With PBE+U, we obtain for Co3Cr3O8 (R-3m) a net spin moment of 0.21 Bohr magnetons per atom.
With r²SCAN, we obtain for CoNi4Si10 (R-3m) (uniaxial strain ∥ [0001]: -2.25%, transverse dimensions constant) an average DOS within approximately ±0.4 eV of the Fermi level of 0.189 states/eV per atom, a total energy per atom referenced to zero strain of 7.233 meV per atom and a uniaxial stress (tension positive) of -8.221 GPa.
Calculations on AsAuClTl (P3m1) (at 1 GPa) with optB88-vdW yield an average DOS within approximately ±0.2 eV of the Fermi level of 0.600 states/eV per atom.
Calculations on Lu2Ni3Si5 (Ibam) (-1% [010] uniaxial strain) with PET-OMat-S (machine-learned potential) yield a cell volume per atom of 14.6 Å^3/atom.
With optB88-vdW, we obtain for ilmenite cadmium metastannate an electron effective mass m* of 0.18 m_e.
With GGA-PBE, we obtain for N2S2Y2Zr (P-6m2) a cell volume per atom of 18.9 Å^3/atom.
Calculations on Zr2VPd3Si3 (Amm2) with RPBE yield a net spin moment of 0.10 Bohr magnetons per atom.
With GGA-PBEsol, we obtain for HfTiN2 (C2/m) (+1.5% biaxial strain in the (100) plane) a d_max from Ti to its first coordination shell of 2.274 Å and a strain along the (100) plane normal of -1.121 %.
Calculations on AlB2GaN4 (Cm) (-1.5% [001] uniaxial strain) with WC yield a computed band gap of 4.00 eV.
Calculations on NbRu4TaTi2 (P4/mmm) (+0.8% isotropic strain within the (001) plane) with GGA-PBE (remark: doubtful) yield a total energy per atom referenced to zero strain of 1.834 meV per atom.
Calculations on BrCdHgP (Pmm2) with GGA-PBEsol yield a wavenumber of the lowest-lying optical phonon at the Brillouin zone centre (negative if imaginary) of 50.26 cm⁻¹.
With LDA, we obtain for ordered ZnS0.6Te0.4 (R3m) a C44 of 26.15 GPa.